Crystal  Symmetry  Theory  Remark  Elastic constant C11 [GPa]  Elastic constant C12 [GPa]  Elastic constant C44 [GPa]
Br2Mg  No. 225  rVV10  doubtful: the cell is unstable against strain in DFT  115.5  4.52  -15.72